When an isolated pair of neutral Ga and Au atoms (lowest electronic state found, head-on collision, by centre-of-mass energy) is calculated with scalar-relativistic CCSD(T) (remark: not checked against measurements), the turning-point distance for a collision energy of 1 eV is 1.818 Å, the turning-point distance for a collision energy of 3 eV is 1.744 Å, the turning-point distance for a collision energy of 10 eV is 1.594 Å, the turning-point distance for a collision energy of 30 eV is 1.396 Å, the turning-point distance for a collision energy of 100 eV is 1.148 Å and the turning-point distance for a collision energy of 300 eV is 0.909 Å.

We ran r2SCAN on the Sc-doped (112̄1)[11̄00] symmetric tilt grain boundary in hcp Ru (substituted for Ru, areal solute concentration 2.39 atoms/nm²) and found that its shortest Sc–Ru interatomic distance is 2.52 Å, its QTAIM (Bader) atomic charge of the Sc solute is 1.48 e and its increase in normal expansion over the pure, solute-free grain boundary is 0.05 Å.